Simulation summary

With TASK, we obtain for Co4GePtRu2Si4 in I4mm, tetragonal a net moment of 0.28 μB/atom.

With DFT-PBEsol, we obtain for a (101) film of Rh5Al (about 11 Å thick ({331} on the underlying cubic axes), with Co for the outermost Rh) a net moment of 0.38 μB/atom.

With r2SCAN+rVV10, we obtain for CCrGaTa (11-20) in P-3m1, trigonal (4.5 Å slab) (remark: doubtful: the cell's symmetry or starting geometry may have kept it from a lower structure) a net moment of 0.19 μB/atom.

Calculations on CoFeNi3 in Cmcm, orthorhombic with HISS yield a net moment of 1.41 μB/atom.

With r2SCAN+rVV10, we obtain for CoAgCu in P2/m a net moment of 0.63 μB/atom.

Calculations on the (100) surface of YCo2Ga2 in P4/nmm (8.1 Å film) with TM yield a net moment of 0.27 μB/atom.

With DFT-r2SCAN, we obtain for a (100) film of Fe2Pd8Ag (about 13 Å thick (on the ordered crystal's own axes), with Mn for the outermost Fe) a net moment of 0.89 μB/atom.

With mTASK, we obtain for a two-dimensional (2D) nanosheet of CrPS3Te in C2/m, monoclinic (1 layer thick) a net moment of 0.50 μB/atom.